Computed values

[HSE06] F on N's site with added H near the interface of Al2O3 on GaN(0001), 6.2 Å inside GaN from interface 1, Al₂O₃/GaN on the (0001) Ga face (remark: one site in one model; its depth differs with its charge; not checked against measurements): binding energy with respect to atomic H (positive = exothermic binding), q = +2 → +2 = -0.08 eV
[HISS] N on O's site with added H near the interface of amorphous Al2O3 on amorphous InGa3Zn2O8, 2.5 Å into the amorphous InGa3Zn2O8 from interface 1 (remark: one site in one model; includes a wider rearrangement of the stack; an unsure charge correction; the passivant doesn't stay bonded at the defect; not checked against measurements): binding energy with respect to atomic H (positive = exothermic binding), q = +5 → +5 = 3.75 eV, binding energy with respect to atomic H (positive = exothermic binding), q = +4 → +4 = 4.26 eV, binding energy with respect to atomic H (positive = exothermic binding), q = +3 → +3 = 4.37 eV, binding energy with respect to atomic H (positive = exothermic binding), q = +2 → +2 = 3.66 eV, H binding energy with EF at the valence band edge of a-InGa₃Zn₂O₈ (free-atom reference, positive = bound) = 6.53 eV, binding energy of H relative to a free H atom (positive if bound), Fermi level at midgap of amorphous InGa₃Zn₂O₈ = 4.62 eV
[HSE06] C substituting for O, with H added, near the a-Al₂O₃/a-In₃GaZn₂O₈ interface, a-Al₂O₃ side of interface 1, d = 0.3 Å (remark: one site in one model; includes a wider rearrangement of the stack; an unsure charge correction; the passivant doesn't stay bonded at the defect; not checked against measurements): H binding energy with EF at the valence band edge of a-In₃GaZn₂O₈ (free-atom reference, positive = bound) = 5.47 eV, binding energy of H relative to a free H atom (positive if bound), Fermi level at midgap of amorphous In₃GaZn₂O₈ = 4.34 eV, energy released on binding a free H atom, with the Fermi level at the conduction-band minimum of amorphous In₃GaZn₂O₈ = 3.26 eV
[r²SCAN] N dangling bond plus added H (two Si back-bonds) near the Si₃N₄/GaN polar-face interfaces, depth 2.5 Å in a-Si₃N₄ from interface 2 with the N face (000-1) of GaN (remark: one site in one model; a lower structure may be missing; not checked against measurements): energy cost of removing the bound H as a free atom with EF at mid-gap of GaN = 4.10 eV, E_bind(H) (isolated-atom reference, exothermic positive, EF = E_CBM of GaN) = 3.26 eV
[HISS] C on O's site with added H near the interface of amorphous SiO2 on β-Ga2O3(-201), at a depth of 3.2 Å inside the β-Ga₂O₃, measured from interface 1 (remark: one site in one model; includes a wider rearrangement of the stack; an unsure charge correction; not checked against measurements): binding energy with respect to atomic H (positive = exothermic binding), q = +4 → +4 = 0.69 eV
[r²SCAN] B on Si's site with added H near the interface of HfO2 on Si(001), 3.1 Å into the Si from interface 1, the upper (001) face of Si against HfO2 (remark: one site in one model; the passivant doesn't stay bonded at the defect; its depth differs with its charge; not checked against measurements): BE relative to gas-phase atomic H (EF − EV = 0 in Si, positive = favorable binding) = 2.48 eV, BE relative to gas-phase atomic H (EF = (EC + EV)/2 of Si, positive = favorable binding) = 2.10 eV, binding energy relative to an isolated H atom with the Fermi level at the Si conduction band minimum (positive = bound) = 1.72 eV
[HISS] Si dangling bond (backed by three O) with added H near the interface of SiO2 on Si(001) under 1.5% biaxial tension, a-SiO₂ side of interface 2, d = 3.6 Å (remark: one site in one model; a lower structure may be missing; the same calculation in HSE06 missed its lab check): binding energy with respect to atomic H (positive = exothermic binding), q = 0 → 0 = 4.29 eV, BE relative to gas-phase atomic H (EF − EV = 0 in Si, positive = favorable binding) = 4.12 eV, BE relative to gas-phase atomic H (EF = (EC + EV)/2 of Si, positive = favorable binding) = 4.29 eV, binding energy relative to an isolated H atom with the Fermi level at the Si conduction band minimum (positive = bound) = 4.29 eV
[HSE06] C on Si's site with added H near the interface of SiO2 on the polar faces of 4H-SiC, 1.4 Å into the 4H-SiC from interface 2, the C face, (000-1), of 4H-SiC against SiO2 (remark: one site in one model; not checked against measurements): binding energy with respect to atomic H (positive = exothermic binding), q = +1 → +1 = 3.39 eV, binding energy with respect to atomic H (positive = exothermic binding), q = 0 → 0 = 1.72 eV, binding energy with respect to atomic H (positive = exothermic binding), q = -1 → -1 = 2.54 eV, Eb vs. free H atom (EF = Ev + Eg/2 in 4H-SiC, > 0 if bound) = 1.76 eV, binding energy relative to an isolated H atom with the Fermi level at the conduction band minimum of 4H-SiC (positive = bound) = 2.04 eV